Calculated properties

Crystal & Space group & Functional & Density of states effective mass for electrons [m0] & Effective conduction band density of states (300 K) [cm^-3] & Energy separation between the two lowest conduction bands [eV] & Hole eff. mass [m0] & Hole DOS effective mass [m0] & Valence-band effective DOS at 300 K [cm^-3] \\
\hline
AuTaS3 & #62 & DFT (r2SCAN) & 2.4 & 9.2e+19 & 0.00 & 1.5 & 2.3 & 8.8e+19 \\